DFT results

[HSE06] AlAu3Pd4 (space group I4/mmm), neutral aluminum antisite on the gold site (next to 4 Al and 8 Pd), 32-atom supercell, referenced to the pure elements (remark: doubtful: it includes the strain energy of another functional's geometry): defect formation enthalpy ΔHf = -2.52 eV
[PET-OMat-S (machine-learned potential)] LaYPdCu (space group F-43m): aggregate compressional wave velocity VP = 3.694 km/s, transverse elastic wave velocity in the polycrystal = 1.708 km/s, θD from elastic constants = 201.1 K
[MACE-MPA-0 (machine-learned potential)] NbPtSi (space group Pnma), (110) surface, 8.2 Å film: surface formation energy = 2.04 J/m²
[r2SCAN+SOC] Al5WNbTi (space group P4/mmm), gallium atom occupying an aluminum lattice site (next to 6 Al, 2 Nb, 2 Ti and 2 W), 1/20 substitution: energy of substitution = 0.17 eV
[MS-PBEl] WYO4 (space group Cmmm), neutral tungsten antisite on the yttrium site, 24 atoms/cell: N(E) within ~0.4 eV of EF = 0.424 states/eV per atom
[r2SCAN] D019 MoCo3 (space group P63/mmc), Cd substituting for Mo, 1 in 6: a-axis length = 5.075 Å, c lattice constant = 4.168 Å, mean distance between the dopant and its 12 nearest neighbours = 2.597 Å, relative change in mean atomic volume = 2.462 %
[DD-r2SCANH] PdRb2F3Br (space group Amm2) (remark: doubtful): calculated largest spacing between adjacent energy levels near the Fermi level = 5.104 eV
[r2SCAN+SOC] ordered Nb2BSn0.5Ge0.5(11-20) slab (space group P-6m2), d_slab = 6.5 Å: N(E) within ~0.2 eV of EF = 0.551 states/eV per atom
[r2SCAN] In2ScYN4(100) slab (space group I-4m2), d_slab = 11.8 Å: ionization potential = 4.02 eV
[r2SCAN] Cu4TiMg (space group P4/mmm), neutral magnesium antisite on the titanium site, 24 atoms/cell: average outward movement of the atoms coordinating the defect site = 0.012 Å, max. displacement of host atoms = 0.014 Å
[TASK] ω-WB2, tantalum atom occupying a tungsten lattice site, 1/16 substitution: N(E) within ~0.4 eV of EF = 0.229 states/eV per atom
[HSE12s+SOC] TcCaSr2O6 (space group I4/m): N(E) within ~0.4 eV of EF = 0.256 states/eV per atom